Computed values

When Rh2CuSe4 (C2/m) is calculated with r2SCAN, the DOS(EF) is 0.50 per eV per atom.
We ran r2SCAN on Pd6Ni2Fe (Fmmm) and found that its C44 is 100 GPa, its C55 is 90.4 GPa and its C66 is 100 GPa.
When Rh6Mg5Ca (Immm) is calculated with r2SCAN, the free-carrier plasma energy without interband screening is 5.60 eV, the lowest bare plasma energy over all polarisations is 5.37 eV, the lowest plasmon energy is 14.73 eV, the −ε1/ε2 at 633 nm is 0.49, the total solar absorptance of an opaque surface is 32 % and the visible transmittance T_vis at a film thickness of 10 nm is 36 %.
When Ac3RhSe2 (Immm) is calculated with r²SCAN+rVV10, the dNN(Rh–Ac) is 2.96 Å and the dNN(Ac–Se) is 3.17 Å.